gas-phase dissociative electron attachment e⁻ + SiMe2(NCO) → SiMe(NCO) + CH3⁻ by r²SCAN-D4//ωB97X-D3(BJ) (remark: not checked against measurements) → thermochemical threshold energy at 0 K 2.65 eV
the gas-phase dissociative electron attachment e⁻ + Nb(OMe)3 → Nb(OMe)2 + OCH3⁻ by ωB97M-V//ωB97X-D3(BJ) (remark: not checked against measurements) → thermochemical threshold energy at 0 K 2.69 eV
dissociative electron attachment to gas-phase HfCl(OH) forming OH⁻ and HfCl by PBE0-D3(BJ)//ωB97X-D3(BJ) (remark: not checked against measurements; the spin-orbit correction may lower a closed shell slightly too much) → thermochemical threshold energy at 0 K 4.02 eV
the gas-phase dissociative ionization e⁻ + NbCl5(OH2) → NbCl4(OH2)⁺ + Cl + 2 e⁻ by ωB97M-V//ωB97X-D3(BJ) (remark: not checked against measurements) → thermochemical threshold energy at 0 K 10.34 eV
gas-phase dissociative electron attachment e⁻ + Si(NMe2)3(OH) → Si(NMe2)2(OH)⁻ + NMe2 by B2GP-PLYP-D3(BJ)//ωB97X-D3(BJ) (remark: not checked against measurements) → thermochemical threshold energy at 0 K 3.25 eV
gas-phase dissociative electron attachment e⁻ + SiBr(NMe2) → Si(NMe2)⁻ + Br by CCSD(T)//ωB97X-D3(BJ) (remark: not checked against measurements; a ground state's spin is unsure) → thermochemical threshold energy at 0 K 3.62 eV
dissociative electron attachment to gas-phase Mo(CO)2(NO) forming NO⁻ and Mo(CO)2 by r²SCAN-D4//ωB97X-D3(BJ) (remark: not checked against measurements; a ground state's spin is unsure) → thermochemical threshold energy at 0 K 2.88 eV
gas-phase dissociative ionization e⁻ + MeCHO → CH3CO⁺ + H + 2 e⁻, parent molecule: acetaldehyde by PBE0-D3(BJ)//ωB97X-D3(BJ) → thermochemical threshold energy at 0 K 10.70 eV
the gas-phase dissociative ionization e⁻ + HfCl3(OH) → HfCl3⁺ + OH + 2 e⁻ by ωB97M-V//ωB97X-D3(BJ) (remark: not checked against measurements) → thermochemical threshold energy at 0 K 13.56 eV
gas-phase dissociative ionization e⁻ + SnCl2(PMe3) → SnCl2⁺ + PMe3 + 2 e⁻ by r²SCAN-D4//ωB97X-D3(BJ) (remark: not checked against measurements) → thermochemical threshold energy at 0 K 10.99 eV
the gas-phase ion-pair formation e⁻ + Cu(NEt2) → Cu⁻ + NEt2⁺ (rearranged) + e⁻ by PBE0-D3(BJ)//ωB97X-D3(BJ) (remark: not checked against measurements) → thermochemical threshold energy at 0 K 5.88 eV
dissociative electron attachment to gas-phase CH4 yielding CH3⁻ + H by PBE0-D3(BJ)//ωB97X-D3(BJ) (remark: not checked against measurements) → thermochemical threshold energy at 0 K 4.40 eV
the gas-phase dissociative electron attachment e⁻ + CuF(NH2) → Cu(NH2)⁻ + F by CCSD(T)//ωB97X-D3(BJ) (remark: not checked against measurements) → thermochemical threshold energy at 0 K 3.47 eV
Os⁺ + S + 2e⁻ channel of gas-phase OsS electron ionization by ωB97M-V//ωB97X-D3(BJ) (remark: not checked against measurements; includes a large, rough spin-orbit shift) → thermochemical threshold energy at 0 K 12.40 eV
ZnCl2⁻ formation by DEA to ZnCl2·THF with loss of THF in the gas phase, thf: tetrahydrofuran by B2GP-PLYP-D3(BJ)//ωB97X-D3(BJ) (remark: not checked against measurements) → thermochemical threshold energy at 0 K -0.24 eV
gas-phase dissociative electron attachment e⁻ + Rh(C4H6) → Rh⁻ + 1,3-C4H6, ligand: butadiene by B2GP-PLYP-D3(BJ)//ωB97X-D3(BJ) (remark: not checked against measurements; an atom's spin-orbit lowering may be too small) → thermochemical threshold energy at 0 K 1.20 eV
dissociative electron attachment to gas-phase SeI4 yielding SeI3⁻ + I by PBE0-D3(BJ)//ωB97X-D3(BJ) (remark: not checked against measurements) → thermochemical threshold energy at 0 K -3.01 eV
the gas-phase dissociative ionization e⁻ + AlCl2(OCH2CF3) → AlCl(OCH2CF3) + Cl⁺ + 2 e⁻ by PBE0-D3(BJ)//ωB97X-D3(BJ) (remark: not checked against measurements) → thermochemical threshold energy at 0 K 17.93 eV
gas-phase electron-impact dissociative ionization e + TaHCl3 → TaHCl2⁺ + Cl + 2e by r²SCAN-D4//ωB97X-D3(BJ) (remark: not checked against measurements) → thermochemical threshold energy at 0 K 12.43 eV
gas-phase dissociative electron attachment e⁻ + ZrCl(OMe) → Zr(OMe)⁻ + Cl by r²SCAN-D4//ωB97X-D3(BJ) (remark: not checked against measurements; a ground state's spin is unsure) → thermochemical threshold energy at 0 K 4.87 eV
gas-phase dissociative electron attachment e⁻ + In(OiPr)3 → In(OiPr)2⁻ + OiPr by PBE0-D3(BJ)//ωB97X-D3(BJ) (remark: not checked against measurements) → thermochemical threshold energy at 0 K 0.39 eV
dissociative electron attachment to gas-phase SiF(OH)2 forming OH⁻ and SiF(OH) by r²SCAN-D4//ωB97X-D3(BJ) (remark: not checked against measurements) → thermochemical threshold energy at 0 K 1.99 eV
dissociative electron attachment to gas-phase Nb(NH2)5 forming NH2⁻ and Nb(NH2)4 by PBE0-D3(BJ)//ωB97X-D3(BJ) (remark: not checked against measurements) → thermochemical threshold energy at 0 K 2.11 eV
gas-phase dissociative ionization e⁻ + CH2=CMeCOOMe → CH3C(CH2)C(O)OCH2⁺ + H + 2 e⁻, parent molecule: methyl methacrylate by PBE0-D3(BJ)//ωB97X-D3(BJ) → thermochemical threshold energy at 0 K 11.22 eV